DFT results

DFT-r2SCAN run on YAlGe in I4/mmm, tetragonal finished: PDOS(EF) of yttrium 4d orbitals per eV per atom of Y = 0.58, PDOS(EF) of aluminum 3p orbitals per eV per atom of Al = 0.26, PDOS(EF) of germanium 4s orbitals per eV per atom of Ge = 0.016, PDOS(EF) of germanium 4p orbitals per eV per atom of Ge = 0.24